Calculated properties

- Na2H11PO8 in Pmn2_1, no. 31, uniaxial [100] strain of +3%: r2SCAN+D3(BJ) longest H bond length in the first coordination shell 1.411 angstrom, average transverse strain -0.796 %
- C10H6S2 in P-1, at 2 GPa: HSE06+D3(BJ) calculated bandgap 2.89 eV